Compound; Case; Theory; Remark; Result
amorphous HfO2 with 6.7 OH per nm²; "HfCl4 adsorbed on a full inhibitor layer of phenylphosphonic acid (bound by PhPO3H2 + OH* → PC6H5O3* + H* + H2O; 3.3 per nm²), 1.19 nm² cell"; transition-state theory on rev-vdW-DF2//r²SCAN+rVV10; "not checked against measurements; it binds more strongly between the inhibitors; one patch of a glass that a learned potential made; rates may be too high at low temperature; with estimated vibrations"; "Arrhenius activation energy for molecular desorption (250 °C) 0.84 eV; log10[k_des,mol (s⁻¹)] at 150 °C 8.8; log10[k_des,mol (s⁻¹)] at 250 °C 10.7; log10[k_des,mol (s⁻¹)] at 350 °C 12.0"
bare W(110); "MoF6 adsorbed on a full inhibitor layer of butanal (bound by butanal → C4H7O* + ½ H2; 4.0 per nm²), less one molecule per cell,, 1.48 nm² cell"; transition-state theory on r²SCAN+rVV10; "not checked against measurements; with estimated vibrations"; "Arrhenius activation energy for molecular desorption (400 °C) 3.37 eV; log10 of the prefactor of molecular desorption in s⁻¹ at 400 °C 16.6; log10[k_des,mol (s⁻¹)] at 250 °C -15.9; log10[k_des,mol (s⁻¹)] at 400 °C -8.6; log10[k_des,mol (s⁻¹)] at 550 °C -4.1"
amorphous SiO2 with 4.1 OH per nm²; "bis(1-dimethylamino-2-propoxo)nickel adsorbed on a full inhibitor layer of (dimethylamino)trimethylsilane (bound by SiMe3(NMe2) + H* → SiC3H9* + C2H7N; 2.8 per nm²), less one molecule per cell,, 1.45 nm² cell"; transition-state theory on ωB97M-V//r²SCAN+rVV10; "not checked against measurements; one patch of a glass that a learned potential made; the slab has a lower form; with estimated vibrations"; "Arrhenius activation energy for molecular desorption (250 °C) 0.94 eV; log10[k_des,mol (s⁻¹)] at 150 °C 7.7; log10[k_des,mol (s⁻¹)] at 250 °C 9.9; log10[k_des,mol (s⁻¹)] at 350 °C 11.3"
TiN (100), bare; "Mo(CO)6 adsorbed on a full inhibitor layer of octylphosphonic acid (bound by OctPO3H2 → PC8H18O3* + ½ H2; 5.0 per nm²), less one molecule per cell,, 1.78 nm² cell"; transition-state theory on optB88-vdW//r²SCAN+rVV10; "not checked against measurements; with estimated vibrations"; "Arrhenius activation energy for molecular desorption (250 °C) 0.58 eV; log10[k_des,mol (s⁻¹)] at 150 °C 9.4; log10[k_des,mol (s⁻¹)] at 250 °C 10.8; log10[k_des,mol (s⁻¹)] at 350 °C 11.7"
clean Ru(0001) surface; "tris(acetylacetonato)rhodium adsorbed on a full inhibitor layer of aniline (bound by aniline → C6H6N* + ½ H2; 1.9 per nm²), 1.57 nm² cell"; transition-state theory on optB88-vdW//r²SCAN+rVV10; "not checked against measurements; with estimated vibrations"; "Arrhenius activation energy for molecular desorption (250 °C) 1.06 eV; log10[k_des,mol (s⁻¹)] at 150 °C 6.2; log10[k_des,mol (s⁻¹)] at 250 °C 8.6; log10[k_des,mol (s⁻¹)] at 350 °C 10.2"